Computed values

| Compound | Space group | System | measured | Theory | Result |
|---|---|---|---|---|---|
| ZnS | P3m1 | evaluated at temperature T = 300 K | ZnS (zincblende, F-43m): thermal conductivity 26.4 W/(m K) (273 K, mineral) | DFT-r2SCAN | phonon thermal conductivity 25 W/mK; lattice thermal conductivity without isotope scattering 27 W/mK; phonon thermal conductivity κph in grains of size 100 nm 8.8 W/mK; lattice heat diffusivity 13 mm²/s; volumetric heat capacity at constant volume 1.91 MJ/(m³ K); anharmonic linewidth/frequency (heat-capacity-weighted, %) 1.8 |
| low-temperature argyrodite Li6PS5I | - | - | - | DFT-r2SCAN | one-dimensional rms displacement of Li atoms at 0 K 0.102 Å; one-dimensional rms displacement of P atoms at 0 K 0.049 Å; one-dimensional rms displacement of S atoms at 0 K 0.058 Å; one-dimensional rms displacement of I atoms at 0 K 0.048 Å |